Simulation summary

PBEsol predicts that Pt grain-boundary diffusion in fcc Ir along the Σ5 (210)[001] symmetric tilt boundary (remark: the same calculation in r2SCAN missed its lab check) has a segregation energy from its most stable site in bulk Ir (negative if bound) of -0.47 eV.
RPBE gives Mo diffusion along the Ir(111)/Ti-terminated TiN(111) coincidence interface (matched at 16:13 surface cells, rotated by 13.9°, TiN strained by 0.8% and 0.8%) (remark: the same calculation in r2SCAN missed its lab check; an idealized interface; metastable, as the host can rebuild around the defect) a segregation energy from its most stable site in bulk Ir (negative if bound) of 0.19 eV.